{"compound": "clean Mo(110)", "system": "reaction MoO2Cl2 → MoO2Cl* + Cl* at a full inhibitor layer of acetylacetone (enol) (bound by Hacac → C5H7O2* + ½ H2; 3.3 per nm²), 1.54 nm² of surface per supercell", "method": "r2SCAN+rVV10", "remark": "not checked against measurements", "E(adsorbed products) − E(separated reactants) [eV]": 0.32}
{"compound": "CH3CH2CH2CH2(a) → CH3CH2CHCH2(a) + H(a) on the Ru(10-11) facet", "method": "RPBE//rev-vdW-DF2", "remark": "not checked against measurements", "reaction energy relative to isolated adsorbed species, without coadsorbate interactions [eV]": -0.30}
{"compound": "PH* → H* + P* on Si-terminated CoSi2(111)", "method": "rev-vdW-DF2", "remark": "not checked against measurements", "reaction energy relative to isolated adsorbed species, without coadsorbate interactions [eV]": -0.08}
{"compound": "H transfer to the surface, SiHOC(CF3)(CHC(CF3)(O))* → SiOC(CF3)(CHC(CF3)(O))* + H*, on Ir(211)", "method": "RPBE//rev-vdW-DF2", "remark": "not checked against measurements", "reaction energy relative to isolated adsorbed species, without coadsorbate interactions [eV]": -1.21}
{"compound": "the reaction WCl5* + H* → WCl4* + HCl* on W(110)", "method": "RPBE//rev-vdW-DF2", "remark": "this method puts whole depositions too far uphill", "reaction energy relative to isolated adsorbed species, without coadsorbate interactions [eV]": 1.44}
{"compound": "the reaction SiBrCl* → SiBr* + Cl* on Si-terminated C49-TiSi2(021) (axes a < c < b)", "method": "r2SCAN+rVV10//rev-vdW-DF2", "remark": "not checked against measurements", "reaction energy relative to isolated adsorbed species, without coadsorbate interactions [eV]": -0.75}
{"compound": "the reaction MoO2(NH)Cl2* → MoO2(HCl)NCl* on Mo/N-terminated β-Mo2N(001)", "method": "optB88-vdW//rev-vdW-DF2", "remark": "this method puts whole depositions too far uphill", "reaction energy relative to isolated adsorbed species, without coadsorbate interactions [eV]": 1.27}
{"compound": "conversion of cyclo[CH2CH2CH2CH2CH2]* to cyclo[CH2CH2CH2CH2CH]* + H* over Si-terminated t-MoSi2(112) (t = tetragonal)", "method": "RPBE//rev-vdW-DF2", "remark": "not checked against measurements", "reaction energy relative to isolated adsorbed species, without coadsorbate interactions [eV]": -0.66}